Calculated properties

CuAu-type copper indium disulfide, Te(In) center, 1 in every 8 substituted by SevenNet-l3i5 (machine-learned potential) -> substitution energy 2.25 eV